First-principles data

Within r²SCAN, YC2 (yttrium dicarbide) (space group No. 12) is found to have a ħω_p of 3.06 eV, a root mean square (RMS) electron velocity on the Fermi surface of 7.44 ×10⁵ m/s, a product of resistivity and mean free path of 40.7 ×10⁻¹⁶ Ω m², a lowest plasma frequency ωp of 1.93 eV, a largest principal value of ωp of 4.54 eV and a ρλ product along the best axis of 19.9 ×10⁻¹⁶ Ω m². Within r²SCAN, La12MgNi5 (space group No. 71) is found to have a ħω_p of 1.92 eV, a root mean square (RMS) electron velocity on the Fermi surface of 2.11 ×10⁵ m/s, a product of resistivity and mean free path of 30.5 ×10⁻¹⁶ Ω m², a lowest plasma frequency ωp of 1.74 eV, a largest principal value of ωp of 2.05 eV and a ρλ product along the best axis of 26.6 ×10⁻¹⁶ Ω m². Within r²SCAN, Zr2MnAg (space group No. 123) is found to have a ħω_p of 4.92 eV, a root mean square (RMS) electron velocity on the Fermi surface of 5.24 ×10⁵ m/s, a product of resistivity and mean free path of 11.0 ×10⁻¹⁶ Ω m², a lowest plasma frequency ωp of 4.92 eV, a largest principal value of ωp of 4.93 eV and a ρλ product along the best axis of 10.7 ×10⁻¹⁶ Ω m². Within r²SCAN, La2Pd9In (space group Cmmm) is found to have a ħω_p of 3.56 eV, a root mean square (RMS) electron velocity on the Fermi surface of 4.55 ×10⁵ m/s, a product of resistivity and mean free path of 19.0 ×10⁻¹⁶ Ω m², a lowest plasma frequency ωp of 3.13 eV, a largest principal value of ωp of 3.96 eV and a ρλ product along the best axis of 15.5 ×10⁻¹⁶ Ω m². Sr3PdCu (space group No. 11) was studied in r²SCAN, where its ħω_p equals 3.16 eV, its root mean square (RMS) electron velocity on the Fermi surface equals 4.62 ×10⁵ m/s, its product of resistivity and mean free path equals 24.2 ×10⁻¹⁶ Ω m², its lowest plasma frequency ωp equals 2.83 eV, its largest principal value of ωp equals 3.45 eV and its ρλ product along the best axis equals 21.6 ×10⁻¹⁶ Ω m². Within r²SCAN, Hf4Co2Al5 (space group No. 10) is found to have a ħω_p of 2.71 eV, a root mean square (RMS) electron velocity on the Fermi surface of 3.70 ×10⁵ m/s, a product of resistivity and mean free path of 26.4 ×10⁻¹⁶ Ω m², a lowest plasma frequency ωp of 1.96 eV, a largest principal value of ωp of 3.68 eV and a ρλ product along the best axis of 15.2 ×10⁻¹⁶ Ω m². Ba3Pt4Ga2 (space group No. 12) was studied in r²SCAN, where its ħω_p equals 2.83 eV, its root mean square (RMS) electron velocity on the Fermi surface equals 4.52 ×10⁵ m/s, its product of resistivity and mean free path equals 29.8 ×10⁻¹⁶ Ω m², its lowest plasma frequency ωp equals 1.82 eV, its largest principal value of ωp equals 3.77 eV and its ρλ product along the best axis equals 18.2 ×10⁻¹⁶ Ω m². CuAuSb3 (space group No. 188) was studied in r²SCAN, where its ħω_p equals 5.84 eV, its root mean square (RMS) electron velocity on the Fermi surface equals 8.81 ×10⁵ m/s, its product of resistivity and mean free path equals 13.4 ×10⁻¹⁶ Ω m², its lowest plasma frequency ωp equals 5.68 eV, its largest principal value of ωp equals 6.16 eV and its ρλ product along the best axis equals 12.1 ×10⁻¹⁶ Ω m².